Simulation summary

(2×1) phase of Cl-covered Ge(001), reaction SiCl2(g) + Cl* → SiCl3* (insertion in a surface bond) at a surface Sn atom next to Ge, 2.56 nm² cell
functional: ωB97M-V//r2SCAN+rVV10 with a CCSD(T) cluster correction
remark: not checked against measurements
energy of the product relative to the separated reactants: -2.12 eV

Ru(0001) (clean surface), reaction HfCl4 → HfCl3* + Cl* at a full inhibitor layer of HCOOH (bound by HCOOH → CHO2* + ½ H2; 7.6 per nm²), less one molecule per cell,, 1.57 nm² cell
functional: rev-vdW-DF2//r2SCAN+rVV10
remark: not checked against measurements; the inhibitors move aside, over an unknown barrier
energy of the adsorbed products relative to the separated reactants: -0.40 eV

otherwise bare Si(001)-(2×1) strained −3.0% in plane, reaction GeH3* → GeH2* + H* (decomposition of an adsorbed fragment; the group's H moves to a surface Si atom that is two bonds from its site, and its Ge atom bonds to a surface Si atom that is bonded to its site) at the two atoms of one dimer (Si-GeH3 and Si-H), 2.22 nm² cell
functional: r2SCAN+rVV10
remark: not checked against measurements; a bare dimer is flat rather than buckled in some state; a state with two lone dangling bonds may have a lower, spin-polarized form
reaction energy: -0.04 eV

amorphous-phase Al₂SiO₅, reaction Al-O + H2O → Al-OH + H-O of one molecule with one Al-O bond, at one 1.8 Å bond picked as typical, with the attacked Al bonded to 4 O, and the leaving O to 3 Al at angles of 123° and 127° to the bond
functional: r2SCAN+rVV10
remark: this method missed its lab check on reaction energies; a learned potential made the glass; other bonds change too; the search is unsure in glasses with a metal; the attacked bond doesn't fully break
net reaction energy E_rxn (reference: molecule in vacuum and empty glass matrix, negative values favorable): 0.80 eV